## ZrN (Fm-3m), interstitial H, most stable site, H next to 4 Zr and 4 N
r2SCAN results
closest H-Zr contact: 1.96 angstrom
closest H-N contact: 2.12 angstrom
H offset from the nearest ideal N position: 1.99 angstrom